compound, case, method, remark, "log10 of the probability of reaction per impinging gas molecule at 300 °C, provided the layer does not block it"
decomposition of surface-bound Rh(CH2CHCH2)(CO)2 to surface-bound Rh(CH2CHCH)(CO)2 and H on Rh(211) with 7.5 coadsorbed CO per nm², 1.07 nm² cell, harmonic transition-state theory on RPBE//rev-vdW-DF2, "the barrier may be too high, as the path starts above the reactants' lowest state; the layer rearranges into a higher form than its reference, and a lower one may exist; may be too fast, as any rise to the separated fragments isn't counted", -22.6